Computed values

compound  system  theory  remark  Mo-N distance (new bond, first product) [Å]  Mayer bond order of the first product's new molybdenum–nitrogen bond  Hirshfeld charge of Mo in the first product [e]
gas-phase reaction MoF6 + Si(NH2)4 → Mo(NHSi(NH2)3)F5 + HF  second reactant: a molecular model of an amino group; surface modeled: silicon nitride  ωB97X-D3(BJ)  the new group bends back onto the metal, which a surface may not allow  1.94  1.14  1.02